Calculated properties

rhombohedral Y8CP3S3 [R-3m] / r²SCAN / reflectance dip wavelength 650 nm / reflectance at the local minimum of the reflection spectrum 15 %